Computed values

With RPBE//r2SCAN+rVV10, we obtain for the reaction GaCH3(g) + H* → GaH(CH3)* (insertion in a surface bond) at a surface Si atom on hydrogen-terminated Si(001)-2×1 surface (2.36 nm² cell) (remark: not checked against measurements) an activation barrier (from the adsorbed state) of 0.80 eV, a transition-state energy (relative to the separated reactants) of 0.76 eV and a reverse barrier of 1.46 eV.